DFT results

According to rev-vdW-DF2, decomposition of adsorbed CCHCC(O)CH2CH2CC to adsorbed CCCH2CH2CO and adsorbed CCHC on the Ir(100) surface has a C-C distance in the transition state (breaking bond) of 2.17 Å, a magnitude of the transition state's imaginary frequency (rigid slab) of 441 cm-1, a net Bader charge on the adsorbate in the transition state of -1.25 e and a zero-point correction to the forward barrier of -0.07 eV.